DFT (PBEsol) run on orthorhombic NiGe (Pnma), +2.25% shear strain between [010] and [100] finished: N(E) within ~0.2 eV of EF = 0.300 states/eV per atom, energy relative to the unstrained structure = 2.492 meV atom⁻¹, stress in shear = 2.690 GPa
r2SCAN+SOC run on FeAlSn (I4mm), on the lattice of FeAlGe finished: N(E) within ~0.2 eV of EF = 0.141 states/eV per atom, largest atomic spin magnetic moment = 1.212 μB, maximum magnitude of the site-projected orbital moment = 0.030 μB
HSE03 run on Ti2TaC (P63/mmc), external pressure of 15 GPa finished: N(E) within ~0.2 eV of EF = 0.661 states/eV per atom
HSE12s run on CaYLi2Sn2 (P-3m1) finished: N(E) within ~0.2 eV of EF = 0.382 states/eV per atom